First-principles data

When the etch step F2(g) → F (on a further Ge) + F (on a further H), with the surface's Ge-Ge and Ge-H parted, which frees HF, with the surface's Ge-Ge formed (the first reaction of F2 near the Ge-Ge back bond of (*Ge)(*GeH)GeF2; once the site has reacted with 1 HF) on H-terminated Ge(110) (one H per surface Ge atom) (1.36 nm² cell) is calculated with transition-state theory on RPBE//r2SCAN+rVV10 (remark: r2SCAN+rVV10 missed its lab check on barriers; another bond may react more easily; the saddle may be that of another motion), the log10 of the rate of crossing the barrier in s⁻¹ (from the gas at 1 Torr, per free site, 25 °C) is 3.2, the log10 of the rate of crossing the barrier in s⁻¹ (from the gas at 1 Torr, per free site, 250 °C) is 3.6 and the log10 of the rate of crossing the barrier in s⁻¹ (from the gas at 1 Torr, per free site, 600 °C) is 3.9.